Computed values

* gold, diffusion of Au-site Ag via Au vacancies, path: the lowest for long-range travel: PBEsol (remark: a rival form or path lies close; this method missed its lab check) pressure derivative of the migration barrier, dE_m/dP 2.9 Å³, dE_m/dε for in-plane biaxial strain, (111) plane (ε > 0 in tension, min. over orientations) -31 meV/%, rate of change of the diffusion barrier with equibiaxial tensile strain in the (111) plane, highest value over orientations -8 meV/%, lowest (signed) strain coefficient of the migration energy among orientations, under uniaxial tension along [100] -54 meV/%, highest change in migration barrier per unit tensile strain over all orientations, uniaxial stress along [100] 23 meV/%
* otherwise H-passivated Si(110) surface, reaction SiCl4(g) → SiCl3* + Cl* (dissociative adsorption) at two top atoms that surface each other across a trough (bare Si and bare Si), slab model with a 1.25 nm² lateral cell: r2SCAN+rVV10 zero-point energy correction to the activation energy from the adsorbed state -0.01 eV, ZPE correction to the transition state energy, referenced to the separated reactants -0.01 eV, zero-point correction to E<sub>ads</sub> before reaction 0.01 eV, difference in zero-point energy between the product and the separated reactants (product minus reactants) 0.04 eV
* amorphous HfO2 with 6.7 OH per nm², reaction [C2H3O2]* + HfCp2Cl2 → Cl* + [C2H3O2]Hf(C5H5)2Cl* (HfCp2Cl2 = dichlorobis(cyclopentadienyl)hafnium) at a full inhibitor layer of acetic acid (bound by AcOH + OH* → C2H3O2* + H2O; 6.7 per nm²), less one molecule per cell,, 1.19 nm² cell, gas at 10 Pa: transition-state theory on r2SCAN+rVV10 (remark: not checked against measurements; an unconfirmed saddle; one patch of a glass that a learned potential made; with estimated vibrations) log10 A (s⁻¹), reaction from the adsorbed state, 250 °C 13.4, log10 of the rate constant from the adsorbed state in s⁻¹ at 250 °C 0.7
* a-InGaZnO<sub>4</sub> (cooling rate 270 K/ps), O atom (neighbours Zn at 1.92 Å (which has 3 O), Zn at 1.95 Å (4 O), Zn at 2.05 Å (5 O), In at 2.16 Å (6 O); 2.74 Å from the defect) at interstitial H (charge -1; as H on metal; nearest metals Zn at 1.7 Å, In at 1.8 Å, Ga at 2.5 Å, Zn at 3.3 Å and Zn at 3.3 Å): LAK ΔSCF on r2SCAN geometries (remark: not checked against measurements; a learned potential made the glass; usually not the lowest form at this charge; without the cell's charged background, about 0.2 eV higher per unit of positive charge) O 1s chemical shift in binding energy, referenced to the average of all O sites in the defect-free film -0.27 eV
* Al(N(CH<sub>3</sub>)<sub>2</sub>)I2 adsorbate on Al<sub>3</sub>Ti(110) with Al termination: rev-vdW-DF2 (remark: this method missed its lab check on binding energies) ΔG<sub>ads</sub> (harmonic approximation, 200 °C, 10 Pa) -1.22 eV, ΔG<sub>ads</sub> (harmonic approximation, 300 °C, 10 Pa) -0.92 eV, ΔG<sub>ads</sub> (harmonic approximation, 400 °C, 10 Pa) -0.63 eV
* alpha-quartz silicon(IV) oxide, B-C pair (B<sub>Si</sub>–C<sub>O</sub>), charge +1, C1 symmetry, local vibrational mode: the 4th highest of 4, shared by the defect's C and B, in a phonon gap: r2SCAN (remark: its lab check passed, but had no case like this) harmonic wavenumber ν̃ 1018 cm⁻¹, harmonic LVM frequency for ¹⁰B instead of ¹¹B at the defect B site 1027 cm⁻¹, ω<sub>harm</sub> (¹²C → ¹³C at the defect's C) 1003 cm⁻¹
* Mo3Si in Pm-3n, interstitial Si: PBEsol + transition-state theory with an assumed prefactor (remark: the same calculation in r2SCAN missed its lab check on diffusion in compounds; its lowest form is Si on Mo's site plus Mo interstitial; a lower path may exist; the path's top is no true saddle, so the barrier is a little low) log₁₀ of the defect's own diffusivity (cm²/s, not multiplied by defect concentration) at 300 °C -6.9
* gaseous Sn(tBu)(NMe2), name: (tert-butyl)(dimethylamido)tin: ωB97X-D3(BJ) tin–carbon distance (centre to ligand) 2.219 Å, Sn–N distance 2.025 Å, θ_C-Sn-N 103 degrees
* O-terminated TiN(111) with 1 ML O on the sites of the next N layer and H on 1/3 of the O atoms, reaction O-H* + HfCpCl3 → O-HfCl3* + CpH (HfCpCl3 = trichloro(cyclopentadienyl)hafnium), 0.93 nm² of surface per supercell: rev-vdW-DF2//r2SCAN+rVV10 (remark: not checked against measurements) final-state energy with products adsorbed, relative to reactants at infinite separation -1.33 eV, overall energy change of reaction from isolated reactants to isolated products -0.98 eV, ΔE<sub>des</sub> (gaseous product) 0.35 eV
* aqueous cleavage of the Si-N bond of SiH-NH at a corner of the cage Si4(NH)6, whose other corners bear H (a cluster model of silicon nitride) by acid hydrolysis with H3O⁺, 3 added explicit waters, c(etchant) = 1 mol/L, along the associative path: ωB97M-V/C-PCM//B3LYP-D4 (remark: this method missed its lab check; no saddle was found, so a constrained structure stands in for it) free energy of the Si–O bond-forming transition state TS1 relative to the isolated reactants at 25 °C 1.7 kJ/mol
* Si<sub>3</sub>H<sub>8</sub> bound to the Si-terminated (210) face of TiSi (unit cell with b < c < a): rev-vdW-DF2 (remark: an adsorbate has partly split) ΔZPE of adsorption 0.04 eV, net QTAIM charge on the adsorbate -0.86 e, work function change upon adsorption at one adsorbate per 0.97 nm² 0.18 eV, largest harmonic frequency of the adsorbed species 2145 cm⁻¹
* the gas-phase reaction Hf(nPr)4 → HfH(nPr)3 + propene: r2SCAN-D4//PBE0-D3(BJ) (remark: not checked against measurements) ΔH<sub>rxn</sub> at 298 K 121.6 kJ/mol
* zinc monoxide, Zn vacancy, charge 0, spin 1, about Cs symmetry, nucleus: O with 4 Zn at 1.96 to 1.98 Å, 3.02 Å from the atom with the most spin, mean of 2 alike: PBEsol on HSE06 geometries ¹⁷O A<sub>iso</sub> -0.39 MHz, ¹⁷O dipolar hyperfine coupling T (A∥ = a<sub>iso</sub> + 2T) -2.87 MHz, ¹⁷O C<sub>Q</sub> -0.49 MHz, local spin population from Voronoi analysis 0.037 electrons
* bare anatase TiO2(101), recoil ejection of O from the surface, kick along the outward normal to the O atom, which has 3 O-Ti bonds to the surface and lies 0.64 Å below the highest atom, 1.16 nm² cell at 0 K, one trajectory after a recoil of 10.32 eV: r2SCAN molecular dynamics atomic-sphere-projected spin magnetic moment of the oxygen at 59.15 fs into the trajectory 1.37 μB
* gas-phase dissociation SiMe3(SMe) → SiMe3 + SMe: CCSD(T)//ωB97X-D3(BJ) (remark: not checked against measurements) bond dissociation energy at 0 K 3.87 eV
* gallium mononitride, Na replacing Ga, charge -1, spin 1/2, about Cs symmetry, nucleus: Ga with 4 N at 1.93 to 1.94 Å, 1.94 Å from the atom with the most spin, mean of 2 alike: DD-PBE0 on HSE06 geometries (remark: the isotropic part lacks core polarization) ⁶⁹Ga isotropic hyperfine coupling -94.1 MHz, axial hyperfine coupling constant b of ⁶⁹Ga (with A∥ = a + 2b) 0.94 MHz